- Cs8Li5Cu3Te8 in P-4m2: HSE06+D3 heat of formation -1.04 eV atom⁻¹
- Ca<sub>4</sub>Al<sub>2</sub>Sb<sub>2</sub>Se<sub>3</sub> in R-3m: r2SCANh heat of formation -1.54 eV atom⁻¹
- sodium metaaluminate in I-42d: DFT-r2SCAN heat of formation -2.82 eV atom⁻¹ [observed: NaAlO2 (Pna21): formation enthalpy = -1135.1 kJ/mol (298 K)]
- GaAl<sub>2</sub>N<sub>3</sub> in Cc: DFT-r2SCAN heat of formation -1.29 eV atom⁻¹
- Na<sub>2</sub>Hf<sub>2</sub>As<sub>2</sub>O in I4/mmm: DFT-r2SCAN heat of formation -1.39 eV atom⁻¹
- ThGa<sub>3</sub> in P6<sub>3</sub>/mmc: DFT-r2SCAN heat of formation -0.56 eV atom⁻¹
- Ag<sub>2</sub>ZnGeTe<sub>4</sub> in I-4: HSE06+D3 heat of formation -0.18 eV atom⁻¹
- ZnGa2Ge2Te2S in P-3m1: r2SCAN+rVV10 heat of formation -0.41 eV atom⁻¹